Simulation summary

| compound | space group | system | method | change of the net moment by a vacancy [μB] |
|---|---|---|---|---|
| α-Li3BN2 | - | neutral V_N | DFT (r2SCAN) | 1 |
| orthorhombic PbIn2S4 | Pnma | neutral V_S | r2SCAN+rVV10 | 0.00 |